Mg₇Hg₈SnSi₁₆As₃₂ (I4̄) | HSEsol | magnetic moment per atom 0.00 μ_B/atom
TlSc₁₁Al₁₂N₂₄ (Pm) | r2SCAN | magnetic moment per atom 0.00 μ_B/atom